Simulation summary

crystal  symmetry  system  method  result
BaO3  Aea2  (010) surface, 14.3 Å film  PBEsol  ionization potential (IP) 4.48 eV
La5CuBi3  P6_3/mcm  palladium-for-copper substitution, 1 in 4  HSE06  density of states N(E) averaged over approximately E_F ± 0.4 eV 0.817 states/eV per atom